According to MACE-MPA-0 (machine-learned potential), rhombohedral CdSnS3 in R3m (remark: doubtful: it includes the strain energy of another functional's geometry) has a formation enthalpy of -0.28 eV atom⁻¹.